r²SCAN gives a Ga atom (with a share of the trapped electrons; neighbours O at 1.86, 1.87 and 1.89 Å; nearest metal In at 2.53 Å; 1.68 Å from the defect) at an O vacancy holding one H (charge -1; as H on metal; the missing O was bonded to 2 In and 1 Ga; nearest metals Ga at 1.7 Å, In at 1.8 Å, In at 2.2 Å, Ga at 3.1 Å and Ga at 3.4 Å) in amorphous multicomponent oxide with In, Ga and Zn cations in a mole ratio of 3:2:1 (remark: a learned potential made the glass; it may ionize in a larger cell; metals trap two of the electrons, and in HSE06 such forms are almost never as stable as charge +1) a defect-induced increase in the s-electron population of the atom's sphere of 0.11.
r²SCAN gives an In atom (with a share of the trapped electrons; neighbours O at 2.16, 2.17 and 2.19 Å; nearest metal Zn at 2.62 Å; 4.66 Å from the defect) at interstitial H (charge -1; as a hydroxyl; nearest metals Zn at 2.1 Å, Zn at 2.3 Å, Zn at 2.4 Å, In at 2.5 Å and In at 2.7 Å) in amorphous multicomponent oxide with In, Ga and Zn cations in a mole ratio of 2:1:3 (remark: a learned potential made the glass; the structure isn't a minimum in HSE06; metals trap two of the electrons, and in HSE06 such forms are almost never as stable as charge +1; includes a lasting rearrangement of the glass) a defect-induced increase in the s-electron population of the atom's sphere of 0.17.
r²SCAN predicts that an In atom (with a share of the trapped electrons; neighbours O at 2.08, 2.10, 2.14 and 2.25 Å; nearest metal In at 2.84 Å; 4.87 Å from the defect) at interstitial H (charge -1; as a hydroxyl; nearest metals In at 2.5 Å, In at 2.5 Å, Zn at 2.5 Å, In at 2.6 Å and In at 2.7 Å) in amorphous multicomponent oxide with In, Ga and Zn cations in a mole ratio of 5:1:3 (remark: a learned potential made the glass; it may ionize in a larger cell; metals trap two of the electrons, and in HSE06 such forms are almost never as stable as charge +1; includes a lasting rearrangement of the glass) has a defect-induced increase in the s-electron population of the atom's sphere of 0.10.
r²SCAN predicts that a Zn atom (with a share of the trapped electrons; neighbours O at 2.00, 2.00 and 2.15 Å; nearest metal Zn at 2.35 Å; 3.92 Å from the defect) at interstitial H (charge -1; as a hydroxyl; nearest metals Zn at 2.2 Å, In at 2.5 Å, Zn at 2.5 Å, Zn at 2.6 Å and Zn at 2.7 Å) in amorphous ternary oxide containing indium and zinc in a mole ratio of 1 to 2 (remark: a learned potential made the glass; it may ionize in a larger cell; metals trap two of the electrons, and in HSE06 such forms are almost never as stable as charge +1; includes a lasting rearrangement of the glass) has a defect-induced increase in the s-electron population of the atom's sphere of 0.09.
r²SCAN gives a Zn atom (with a share of the trapped electrons; neighbours O at 1.97, 2.00 and 2.05 Å; nearest metal In at 2.55 Å; 1.98 Å from the defect) at an O vacancy with one H 4.0 Å away (charge -1; as H on metal; the missing O was bonded to 4 Zn; the metals nearest to the vacant site are In at 1.9 Å, Zn at 2.0 Å, Zn at 2.0 Å, Zn at 2.0 Å and In at 3.2 Å) in amorphous ternary oxide containing indium and zinc in a mole ratio of 1 to 5 (remark: a learned potential made the glass; it may ionize in a larger cell; metals trap two of the electrons, and in HSE06 such forms are almost never as stable as charge +1) a defect-induced increase in the s-electron population of the atom's sphere of 0.06.
r²SCAN predicts that a Ga atom (with a share of the trapped electrons; neighbours O at 1.86, 1.87 and 1.91 Å; nearest metal Ga at 2.40 Å; 2.39 Å from the defect) at interstitial H (charge -1; as a hydroxyl; nearest metals Ga at 2.3 Å, Ga at 2.4 Å, Ga at 2.4 Å, Zn at 2.7 Å and Ga at 3.1 Å) in amorphous ternary oxide containing gallium and zinc in a mole ratio of 5 to 1 (remark: a learned potential made the glass; metals trap two of the electrons; includes a lasting rearrangement of the glass) has a defect-induced increase in the s-electron population of the atom's sphere of 0.11.